Simulation summary

Q: What does HSE06 with spin-orbit coupling give for In4As3P (Pmm2)?
A: The HSE06 k-linear spin-splitting coefficient at the CBM is 0.01 eV Å, the Rashba character of the spin texture around the conduction band minimum in HSE06 is 0.00 %, the ΔE_valley (VBM, HSE06) is 0.000 meV and the HSE06 lowest direct band gap minus fundamental band gap, both including spin–orbit coupling is 0.00 eV.

Q: What does HSE06 with spin-orbit coupling give for In3AsP2 (Cc)?
A: The HSE06 k-linear spin-splitting coefficient at the CBM is 0.01 eV Å, the Rashba character of the spin texture around the conduction band minimum in HSE06 is 0.00 %, the ΔE_valley (VBM, HSE06) is 0.000 meV and the HSE06 lowest direct band gap minus fundamental band gap, both including spin–orbit coupling is 0.00 eV.

Q: What does HSE06 with spin-orbit coupling give for ZnBeTe2 (P-4m2)?
A: The HSE06 k-linear spin-splitting coefficient at the CBM is 0.19 eV Å, the Rashba character of the spin texture around the conduction band minimum in HSE06 is 0.00 %, the uniaxial spin fraction at the CB edge (HSE06) is 50 %, the overall weight of one spin axis in the CB-edge spin texture with the HSE06 hybrid functional is 50 %, the ΔE_valley (VBM, HSE06) is 0.000 meV and the HSE06 lowest direct band gap minus fundamental band gap, both including spin–orbit coupling is 0.29 eV.